First-principles data

At the RPBE ΔSCF on r2SCAN+rVV10 geometries level, a surface N atom (bonded to 5 Ti, and to Si of the adsorbate; 0.3 Å above the adsorbate-free surface's top heavy atom) beside intact adsorbed SiMeCl3 on TiN(100) (clean surface) (coverage 0.86 × 10¹⁴ cm⁻²) (remark: its lab check passed, but had no case like this; at best metastable, as a reacted form is lower) shows a core-level N 1s binding energy (from the Fermi level, calibrated to one measured line) of 397.56 eV and a core-level N 1s binding-energy shift (relative to the substrate's own line) of 0.35 eV.